According to transition-state theory on r2SCAN+rVV10, the reaction F* + MoCl5 → Cl* + MoFCl4 on F-terminated amorphous Al2O3 (7.2 F nm⁻²) (1.11 nm² supercell, gas pressure 10 Pa) (remark: not checked against measurements; one patch of a glass that a learned potential made; other bonds change too; the slab has a lower form; with estimated vibrations) has a Arrhenius activation energy of desorption of the gaseous product (250 °C) of 2.73 eV, a log10 of the prefactor of desorption of the gaseous product in s⁻¹ (250 °C) of 17.1 and a log10 of the rate constant of desorption of the gaseous product in s⁻¹ (250 °C) of -9.2.

According to HSE06-D3(BJ)//r2SCAN+rVV10, tetrakis(dimethylamido)hafnium adsorbed on a full inhibitor layer of octylphosphonic acid (bound by OctPO3H2 + OH* → PC8H17O3* + H* + H2O; 5.0 per nm²), less one molecule per cell, on a-HfO2 (6.7 OH/nm²) (1.19 nm² supercell) (remark: not checked against measurements; one patch of a glass that a learned potential made; the reference layer relaxed to a lower form) has a molecular adsorption energy (negative if bound) of -0.75 eV.

According to rev-vdW-DF2//r2SCAN+rVV10, the reaction HfCpCl3 → Hf(C5H5)Cl2* + Cl* (HfCpCl3 = trichloro(cyclopentadienyl)hafnium) at a full inhibitor layer of acetic acid (bound by AcOH → C2H3O2* + ½ H2; 6.7 per nm²) on bare Cu(111) slab (1.48 nm² supercell) (remark: not checked against measurements; the inhibitors move aside, over an unknown barrier) has a reaction energy (from the separated reactants to the adsorbed products) of -0.55 eV.

According to rev-vdW-DF2//r2SCAN+rVV10, the reaction [C4H3S]* + Mo(CO)6 → [C4H3S]Mo(CO)5* + CO at a full inhibitor layer of thiophene (bound by thiophene → C4H3S* + ½ H2; 3.9 per nm²), less one molecule per cell, on bare TiN(100) (1.78 nm² cell) (remark: not checked against measurements; from a constrained structure, not a true saddle) has a transition-state energy (relative to the separated reactants) of 1.10 eV and an activation barrier (from the adsorbed state) of 1.87 eV.

According to transition-state theory on rev-vdW-DF2//r2SCAN+rVV10, the reaction O-[C3H9Si]* + Ni(dmap)2 → O-Ni(dmap)* + [C3H9Si]dmap (Ni(dmap)2 = bis(1-dimethylamino-2-propoxo)nickel) at a full inhibitor layer of (dimethylamino)trimethylsilane (bound by SiMe3(NMe2) + H* → SiC3H9* + C2H7N; 0.7 per nm²) on methyl-terminated amorphous SiO2 with residual OH (2.8 Si-CH3 and 1.4 OH per nm²), a model of SiOCH (1.45 nm² supercell, gas pressure 10 Pa) (remark: not checked against measurements; an unconfirmed saddle; one patch of a glass that a learned potential made; the slab may have a lower form; with estimated vibrations) has a log10 of the rate constant of the reaction from the adsorbed state in s⁻¹ (250 °C) of -8.1.

At the optB88-vdW//r2SCAN+rVV10 level, the reaction C2H3O2* + H2O → AcOH + OH* at a full inhibitor layer of acetic acid (bound by AcOH → C2H3O2* + ½ H2; 6.8 per nm²) on bare Co(0001) slab (1.47 nm² supercell) (remark: r2SCAN+rVV10 missed its lab check on layers' densities and losses; other bonds change too) shows a reaction energy (from the separated reactants to the separated products) of 0.16 eV.

At the transition-state theory on optB88-vdW//r2SCAN+rVV10 level, HfCl4 adsorbed on a full inhibitor layer of butanethiol (bound by BuSH + NH2* → C4H9S* + NH3; 3.4 per nm²), less one molecule per cell, on Si(100)-(2×1) surface with one NH2 and one H per dimer and all NH2 groups aligned on one side of the row (1.18 nm² supercell) (remark: not checked against measurements; with estimated vibrations) shows a Arrhenius activation energy of molecular desorption (250 °C) of 1.49 eV, a log10 of the rate constant of molecular desorption in s⁻¹ (150 °C) of 0.4, a log10 of the rate constant of molecular desorption in s⁻¹ (250 °C) of 3.8 and a log10 of the rate constant of molecular desorption in s⁻¹ (350 °C) of 6.1.

According to transition-state theory on rev-vdW-DF2//r2SCAN+rVV10 (no better than guessing on published processes), the initial uptake of dimethylbis(methylcyclopentadienyl)hafnium with no inhibitor on bare Cu(111) vs. a-TiO2 (4.1 OH/nm²) (P_prec = 10 Pa) (remark: this method missed its lab check on sticking probabilities; first steps on ideal surfaces, not a film's selectivity; one patch of a glass that a learned potential made; the limits are for a further step that takes 1 s or no time; this approach missed its lab check on selectivity; uptake on Cu(111) may be too high) has a lower limit of log10 of the uptake rate on Cu(111) over that on TiO2 (150 °C) of -9.7, a lower limit of log10 of the uptake rate on Cu(111) over that on TiO2 (250 °C) of -8.6, a lower limit of log10 of the uptake rate on Cu(111) over that on TiO2 (350 °C) of -7.3, a upper limit of log10 of the uptake rate on Cu(111) over that on TiO2 (150 °C) of -6.5, a upper limit of log10 of the uptake rate on Cu(111) over that on TiO2 (250 °C) of -6.4 and a upper limit of log10 of the uptake rate on Cu(111) over that on TiO2 (350 °C) of -5.8.

At the transition-state theory on HSE06-D3(BJ)//r2SCAN+rVV10 level, (1-ethyl-1,4-cyclohexadiene)(ethylbenzene)ruthenium adsorbed on a-InGaZnO4 (6.9 OH/nm²) (1.16 nm² supercell) (remark: not checked against measurements; crowded by its periodic images; one patch of a glass that a learned potential made; the slab has a lower form) shows a Arrhenius activation energy of molecular desorption (250 °C) of 1.23 eV, a log10 of the rate constant of molecular desorption in s⁻¹ (150 °C) of 3.8, a log10 of the rate constant of molecular desorption in s⁻¹ (250 °C) of 6.6, a log10 of the rate constant of molecular desorption in s⁻¹ (350 °C) of 8.5 and a log10 of the rate constant of molecular desorption in s⁻¹ (450 °C) of 9.9.

At the transition-state theory on rev-vdW-DF2//r2SCAN+rVV10 (no better than guessing on published processes) level, the initial uptake of TiBr4 with no inhibitor on clean TiN(100) vs. a-SiO2 with 4.1 OH/nm² (P_prec = 10 Pa) (remark: this method missed its lab check on sticking probabilities; first steps on ideal surfaces, not a film's selectivity; one patch of a glass that a learned potential made; the reference surface relaxed to a lower form; the slab has a lower form; this approach missed its lab check on selectivity; uptake on SiO2 is rough; uptake on TiN(100) may be too high) shows a log10 of the uptake rate on TiN(100) over that on SiO2 (250 °C) of 4.0, a log10 of the uptake rate on TiN(100) over that on SiO2 (400 °C) of 4.2 and a log10 of the uptake rate on TiN(100) over that on SiO2 (550 °C) of 4.2.

According to transition-state theory on rev-vdW-DF2//r2SCAN+rVV10, the reaction MoO2Cl2 → MoOCl2* + O* at a full inhibitor layer of pinacolborane (bound by HBpin → BC6H12O2* + ½ H2; 2.6 per nm²) on bare Mo(110) (1.54 nm² cell, gas at 10 Pa) (remark: not checked against measurements; from a constrained structure, not a true saddle; its electronic state is in doubt; other bonds change too; the adsorbed precursor is ionized, so this holds only at about one per cell; the top may be a constrained point on the way into the layer; with estimated vibrations) has a log10 of the net rate per site in s⁻¹, ignoring competing reactions (250 °C) of -10.3, a log10 of the net rate per site in s⁻¹, ignoring competing reactions (400 °C) of -8.2 and a log10 of the net rate per site in s⁻¹, ignoring competing reactions (550 °C) of -6.8.

At the transition-state theory on optB88-vdW//r2SCAN+rVV10 level, TiCl4 adsorbed on a full inhibitor layer of (dimethylamino)trimethylsilane (bound by SiMe3(NMe2) + H* → SiC3H9* + C2H7N; 3.4 per nm²) on amorphous TiO2 with 4.1 OH per nm² (1.46 nm² cell, gas at 10 Pa) (remark: not checked against measurements; one patch of a glass that a learned potential made; with estimated vibrations) shows a log10 of the equilibrium fractional coverage by the intact molecule, ignoring reactions (250 °C) of -5.0.

According to transition-state theory on r2SCAN+rVV10, bis(ethylcyclopentadienyl)ruthenium adsorbed on a full inhibitor layer of butyltrihydroxysilane (bound by Si(nBu)(OH)3 → SiC4H11O3* + ½ H2; 5.1 per nm²) on bare Ru(0001) slab (1.57 nm² supercell) (remark: not checked against measurements; with estimated vibrations) has a Arrhenius activation energy of molecular desorption (250 °C) of 0.58 eV, a log10 of the prefactor of molecular desorption in s⁻¹ (250 °C) of 18.2, a log10 of the rate constant of molecular desorption in s⁻¹ (150 °C) of 11.3 and a log10 of the rate constant of molecular desorption in s⁻¹ (250 °C) of 12.6.

According to r2SCAN+rVV10, triethylaluminium adsorbed on a full inhibitor layer of butanethiol (bound by BuSH → C4H9S* + ½ H2; 6.1 per nm²), less one molecule per cell, on bare W(110) (1.48 nm² cell) (remark: not checked against measurements; the reference layer relaxed to a lower form) has a molecular adsorption energy (negative if bound) of -0.60 eV.

According to transition-state theory on optB88-vdW//r2SCAN+rVV10, tetrakis(dimethylamido)hafnium adsorbed on a full inhibitor layer of 3-hexyne (bound by hexyne + H* → C6H11*; 2.7 per nm²), less one molecule per cell, on amorphous WO3 with 4.1 OH per nm² (a model of tungsten's native oxide) (1.46 nm² cell) (remark: not checked against measurements; one patch of a glass that a learned potential made; with estimated vibrations) has a Arrhenius activation energy of molecular desorption (250 °C) of 1.18 eV, a log10 of the rate constant of molecular desorption in s⁻¹ (150 °C) of 5.0, a log10 of the rate constant of molecular desorption in s⁻¹ (250 °C) of 7.7 and a log10 of the rate constant of molecular desorption in s⁻¹ (350 °C) of 9.5.

At the r2SCAN+rVV10 level, the reaction C6H6N* + H2O → aniline + OH* at a full inhibitor layer of aniline (bound by aniline + OH* → C6H6N* + H2O; 3.8 per nm²) on disordered RuO2 adlayer on Ru(0001) with surface OH coverage of 3.8 per nm² (model of native RuOx on Ru) (1.57 nm² supercell) (remark: one patch of a glass that a learned potential made) shows a H-N distance at the transition state (a bond that the reaction forms) of 1.27 Å, a O-H distance at the transition state (a bond that the reaction breaks) of 1.21 Å, a lower bound on the transition state's imaginary frequency of 790 cm-1 and a zero-point correction to the transition-state energy (relative to the separated reactants) of 0.04 eV.

According to r2SCAN+rVV10, an inhibitor layer of bis(dimethylamino)dimethylsilane (bound by SiMe2(NMe2)2 → SiC4H12N* + C2H6N*) on bare cubic TaN(100), distorted (1.54 nm² cell, 0.6 molecules per nm²) (remark: its electronic state is in doubt) has a work function of 2.60 eV.

At the transition-state theory on rev-vdW-DF2//r2SCAN+rVV10 (no better than guessing on published processes) level, the initial uptake of Si3H8 with no inhibitor on Si0.5Ge0.5(100)-(2×1) with two H per dimer, one on each atom, compared with amorphous SiO2 at 4.1 OH per nm² (P_prec = 10 Pa) (remark: this method missed its lab check on sticking probabilities; first steps on ideal surfaces, not a film's selectivity; one patch of a glass that a learned potential made; the slab has a lower form; this approach missed its lab check on selectivity) shows a log10 of the uptake rate on H-terminated SiGe over that on SiO2 (400 °C) of -1.8, a log10 of the uptake rate on H-terminated SiGe over that on SiO2 (500 °C) of -1.4 and a log10 of the uptake rate on H-terminated SiGe over that on SiO2 (600 °C) of -1.1.

According to r2SCAN+rVV10, bis(ethylcyclopentadienyl)ruthenium adsorbed on β-Si3N4(0001) with 6.0 Si-H/nm² and 6.0 NH/nm² (1.50 nm² supercell) has a change in the cell's dipole moment on adsorption (positive if its positive end points outward) of 0.08 e Å, a zero-point correction to the adsorption energy of 0.01 eV and a harmonic entropy of adsorption (250 °C, 1 bar) of -181 J/(mol K).

At the transition-state theory on r2SCAN+rVV10 level, the reaction [C4H10O3P]* + Ru(tmm)(CO)3 → [C4H10O3P]Ru(tmm)(CO)2* + CO (Ru(tmm)(CO)3 = tricarbonyl(trimethylenemethane)ruthenium) at a full inhibitor layer of butylphosphonic acid (bound by BuPO3H2 + OH* → PC4H10O3* + H2O; 4.7 per nm²) on amorphous Ta2O5 with 4.7 OH per nm² (1.27 nm² cell, gas at 10 Pa) (remark: not checked against measurements; a higher saddle may lie on the way; from a constrained structure, not a true saddle; one patch of a glass that a learned potential made; the slab has a lower form; with estimated vibrations) shows a Arrhenius activation energy of the reaction from the adsorbed state (250 °C) of 2.78 eV, a log10 of the rate constant of the reaction from the adsorbed state in s⁻¹ (250 °C) of -14.0, a log10 of the reverse rate constant in s⁻¹ (250 °C) of 10.4 and a log10 of the reaction probability per collision (250 °C) of -27.4.

At the transition-state theory on rev-vdW-DF2//r2SCAN+rVV10 level, the reaction [C4H7O]* + Ru(tmm)(CO)3 → [C4H7O]Ru(tmm)(CO)2* + CO (Ru(tmm)(CO)3 = tricarbonyl(trimethylenemethane)ruthenium) at a full inhibitor layer of butanal (bound by butanal → C4H7O* + ½ H2; 5.4 per nm²) on bare Pt(111) slab (1.67 nm² supercell, gas pressure 10 Pa) (remark: not checked against measurements; from a constrained structure, not a true saddle; the reference layer relaxed to a lower form; with estimated vibrations) shows a log10 of the rate constant of the reaction from the adsorbed state in s⁻¹ (250 °C) of -31.7.

According to transition-state theory on r2SCAN+rVV10, the reaction C4H9O3P* + H* → C4H10 + O3P* at a full inhibitor layer of butylphosphonic acid (bound by BuPO3H2 → PC4H10O3* + H*; 2.8 per nm²) on Co native oxide surface model: wurtzite CoO(0001), 5.7 OH/nm², all bridging (1.40 nm² supercell) (remark: this method missed its lab check on layers' densities and losses; a product that is written as adsorbed lies loose; other bonds change too; the loss may only thin the layer) has a log10 of the net rate per site in s⁻¹, ignoring competing reactions (150 °C) of -18.9, a log10 of the net rate per site in s⁻¹, ignoring competing reactions (250 °C) of -12.7, a log10 of the net rate per site in s⁻¹, ignoring competing reactions (350 °C) of -8.4 and a log10 of the net rate per site in s⁻¹, ignoring competing reactions (450 °C) of -5.3.

At the transition-state theory on optB88-vdW//r2SCAN+rVV10 level, the reaction Zr(NMe2)4 → Zr(NMe2)3* + NMe2* (Zr(NMe2)4 = tetrakis(dimethylamido)zirconium) at a full inhibitor layer of aniline (bound by aniline + OH* → C6H6N* + H2O; 2.3 per nm²), less one molecule per cell, on hydroxylated monoclinic ZrO2(-111) with 4.5 bridging OH nm⁻² (1.33 nm² supercell, gas pressure 10 Pa) (remark: not checked against measurements; other bonds change too; the product can fall back, so it assumes a further step that takes 1 s; with estimated vibrations) shows a log10 of the net rate per site in s⁻¹, ignoring competing reactions (150 °C) of 4.2, a log10 of the net rate per site in s⁻¹, ignoring competing reactions (250 °C) of 3.8 and a log10 of the net rate per site in s⁻¹, ignoring competing reactions (350 °C) of 0.0.

At the transition-state theory on r2SCAN+rVV10 level, H2 adsorbed on Cu2O(100) with 5.6 bridging OH per nm² (a model of copper's native oxide), carrying the product of Mo(cht)(CO)3 → Mo(cht)(CO)2* + CO (1.43 nm² cell, gas at 10 Pa) (remark: not checked against measurements; the reference surface relaxed to a lower form) shows a log10 of the equilibrium fractional coverage by the intact molecule, ignoring reactions (250 °C) of -7.3.

At the HSE06-D3(BJ)//r2SCAN+rVV10 level, the reaction MoCl5 → MoCl4* + Cl* at a full inhibitor layer of 3-hexyne (bound by hexyne + H* → C6H11*; 2.7 per nm²), less one molecule per cell, on native oxide of molybdenum, modeled as amorphous MoO3 with 4.1 OH per nm² (1.46 nm² supercell) (remark: not checked against measurements; its electronic state is in doubt; one patch of a glass that a learned potential made; the top may be a constrained point on the way into the layer) shows a transition-state energy (relative to the separated reactants) of -0.64 eV and a shift of the transition-state energy by the inhibitor (inhibited less uninhibited surface, each at its best site) of -0.21 eV.